Within r²SCAN+rVV10, a T-phase (P42/nmc) Hf0.5Zr0.5O2 (001) film with 6 layers of metal ions and vacuum on both sides (planes indexed in a 3.6 × 3.6 × 5.2 Å lattice, alternating hafnium and zirconium planes, NH replacing oxygen at 2 site(s) per 26 Å² on each face) (remark: not checked against measurements; it may have no barrier to the lower form; only metastable) is found to have a mean bond distance from surface NH to its 2 neighbouring cations of 2.10 Å, a mean net Bader charge of NH bridging 2 cations at the surface of -1.19 e, an average bond length d_avg of surface O coordinated to 4 metal atoms of 2.22 Å and a mean Bader charge of 4-coordinate oxygen at the surface of -1.34 e.